compound; symmetry; theory; remark; net spin moment [μB per atom]
ReS2Br8; #12; r2SCAN+rVV10; -; 0.00
TaO5As; #85; DFT-PBE; -; 0.00
RbLiS; P4/nmm; DFT-PBE; -; 0.00
Cs3HgI5; I4/mcm; DFT-PBE; -; 0.00
Ru4Nd2Si3P; #99; DFT-r2SCAN; 4f moments left out; 0.00
La2PbI2; #166; rev-vdW-DF2; -; 0.00
tellurium dioxide; #29; DFT-HSE06; -; 0.00
beta-calcium nitride; -; r2SCAN+rVV10; -; 0.00
TiNa2O3; #12; DFT-r2SCAN; -; 0.00
VTaSc2C4; #194; DFT-r2SCAN; -; 0.00
MnGeTe3; #160; r2SCAN+rVV10; -; 0.65
CdBaH4; #11; DFT-PBEsol; -; 0.00
K2SiBr6; #225; r2SCAN+rVV10; -; 0.00
TcNbTi; #62; DFT-r2SCAN; -; 0.00
Ga11Hg7Ge7P25; #1; DFT-r2SCAN; -; 0.00
U3ON2; #12; DFT-r2SCAN; -; 0.00
lithium nitridovanadate; #215; DFT-r2SCAN; -; 0.00
Cr2NiSi6; C222; DFT-PBE; -; 0.00
CuBaSi3; #107; DFT-r2SCAN; -; 0.00
NbLiNa2O4; #20; DFT-r2SCAN; -; 0.00
Ca3BaO4; #139; DFT-HSE06; -; 0.00
TbPtIn; P-62m; DFT-PBE; 4f moments left out; 0.00
MgNaH2; #123; DFT-r2SCAN; -; 0.00
Sn2IF3; Cmcm; r2SCAN+rVV10; -; 0.00